Simulation summary

## FeZrP (Pnma)
r2SCAN + spin-orbit coupling results
magnetic anisotropy constant K: 0.054 MJ/m³
magnetic anisotropy energy (MAE): 0.015 meV per magnetic atom